Calculated properties

r²SCAN gives orthorhombic CaW2B6 (space group Immm) a density of states within about 0.4 eV of the Fermi level of 0.264 states/eV per atom.

r²SCAN predicts that Al-site Pb in rhombohedral MgAu4Zn2Al (space group R-3m) (1 in 4) has a density of states within about 0.4 eV of the Fermi level of 0.254 states/eV per atom.

revTPSS predicts that hexagonal NbMoCuAl3 (space group P63mc) has a density of states within about 0.4 eV of the Fermi level of 0.369 states/eV per atom.

GGA-PBEsol gives a neutral native Hf interstitial in orthorhombic HfTi3N (space group Pmn21) (30-atom cell) a density of states within about 0.4 eV of the Fermi level of 0.828 states/eV per atom.

GGA-PBEsol predicts that Zn-site Al (site 2 of 5) in orthorhombic Y2AuZn7 (space group C222) (1 in 21) has a density of states within about 0.4 eV of the Fermi level of 0.513 states/eV per atom.

r2SCAN+rVV10 predicts that Al-site Pd in manganese aluminium boride MAB phase (space group Cmmm) (1 in 5) has a density of states within about 0.4 eV of the Fermi level of 0.453 states/eV per atom, a spin polarisation near the Fermi level of -29.41 %, a net spin moment of the cell of 26.85 μB and a largest spin moment on one atom of 2.815 μB.

r2SCAN+rVV10 gives Ta2RuCoNi4 (space group Cmmm) a density of states within about 0.4 eV of the Fermi level of 0.599 states/eV per atom and an energy of mixing from Ta2RuCo5 and Ta2RuNi5 in the Cmmm structure of -11.12 meV/atom.

r²SCAN predicts that a neutral F vacancy (next to 1 Na and 1 Nb) in Cs2NaNbOF5 (space group I4mm) (30-atom cell) (remark: doubtful: the average over energy may be far from the value at the Fermi level itself, and can even change the other way) has a density of states within about 0.4 eV of the Fermi level of 0.314 states/eV per atom.

r²SCAN predicts that a neutral Al-on-Zn antisite (site 1 of 2) in BaZn2Al (space group R3m) (32-atom cell) has a density of states within about 0.4 eV of the Fermi level of 0.596 states/eV per atom.

LDA gives a neutral N interstitial in Pd9Au2Zn (space group P4/mmm) (24-atom cell) (remark: doubtful) a density of states within about 0.4 eV of the Fermi level of 0.900 states/eV per atom.

r²SCAN gives rocksalt gallium monoarsenide (space group Fm-3m) a density of states within about 0.4 eV of the Fermi level of 0.464 states/eV per atom.

HSE gives monoclinic Hf2Ta3Ge4 (space group P21/c) a density of states within about 0.4 eV of the Fermi level of 0.302 states/eV per atom.

r²SCAN gives tetragonal ScMnFe2C (space group P4/mmm) a density of states within about 0.4 eV of the Fermi level of 0.695 states/eV per atom, a spin polarisation near the Fermi level of -38.21 % and a largest spin moment on one atom of 3.228 μB.

BEEF-vdW gives Al-site Ga in cubic Ag7Al (space group Fm-3m) (1 in 4) (remark: doubtful) a density of states within about 0.4 eV of the Fermi level of 0.247 states/eV per atom.

HSE gives cubic ScPtPdIn (space group F-43m) a density of states within about 0.4 eV of the Fermi level of 0.383 states/eV per atom.

HSE gives hexagonal BaPtCu (space group P-6m2) a density of states within about 0.4 eV of the Fermi level of 0.295 states/eV per atom.